MgGaF₅ [#15]; DFT (PBEsol); cell volume per atom 11.9 Å³/atom